{"formula": "tetragonal TlS", "sg": "I4/mcm", "case": "on the lattice of TlSe", "xc": "PBE", "lowest ω_opt(Γ) (< 0 if imaginary) [1/cm]": -28.62}
{"formula": "MoLaKO4", "sg": "P4/nmm", "xc": "MACE-MPA-0 (machine-learned potential)", "remark": "without LO-TO splitting", "maximum zone-center phonon frequency (no LO-TO splitting) [1/cm]": 640}
{"formula": "LiPSe2", "sg": "C2/m", "xc": "PBE", "ρ_calc [g/cm^3]": 3.708, "mean nearest-neighbour distance [angstrom]": 2.408, "length of lattice vector a [angstrom]": 7.920, "b [angstrom]": 7.887, "lattice constant c [angstrom]": 5.653, "interaxial angle β in the conventional cell [°]": 96.45}
{"formula": "FeCo3", "sg": "P4/mmm", "case": "+2% biaxial strain in the (100) plane, other dimensions held", "xc": "PET-OMat-S (machine-learned potential)", "E_strain [meV/atom]": 11.09, "⟨σ_∥⟩ (tension positive) [GPa]": 7.707}
{"formula": "InAgRb2Cl6 double perovskite", "sg": "Fm-3m", "case": "-1% biaxial strain in the (001) plane", "xc": "PBEsol", "E_strain [meV/atom]": 1.189, "⟨σ_∥⟩ (tension positive) [GPa]": -0.637}
{"formula": "Bi2S3", "case": "2D form", "xc": "LDA", "electron affinity [eV]": 5.56}
{"formula": "VTiO3", "sg": "R3c", "xc": "PBE", "average volume per atom [A^3/atom]": 10.5}
{"formula": "AlIn2P2As", "sg": "Imm2", "xc": "PBEsol+D3", "heat of formation [eV per atom]": -0.32}